{"compound": "YSc2O3", "space_group": "P-3m1", "method": "DFT (PBEsol)", "density of states within about 0.2 eV of the Fermi energy [states/eV per atom]": 0.391}
{"compound": "La3Ni2Sn7", "space_group": "Cmmm", "method": "DFT (PBEsol)", "calculated density [g/cm^3]": 7.886, "⟨d_NN⟩ [Å]": 2.769, "a [Å]": 4.586, "cell length b [Å]": 27.40, "length of lattice vector c [Å]": 4.574, "average nearest-neighbor distance at the 5-coordinate Ni site [Å]": 2.512}
{"compound": "AgGe2Te3", "space_group": "#15", "system": "(010) biaxial strain, ε = -2%", "method": "DFT-LDA", "density of states within about 0.4 eV of the Fermi energy [states/eV per atom]": 0.431}
{"compound": "87R-SiC", "space_group": "R3m", "system": "+1.6% biaxial strain in the (0001) plane", "method": "mBEEF", "remark": "doubtful: the result may have an error that comes from the set-up or the analysis", "hole effective mass m_h* harmonically averaged over directions [m0]": 0.542, "experiment": "unstrained SiC (α, P63mc): hole mass 1 m_e (weighted average)"}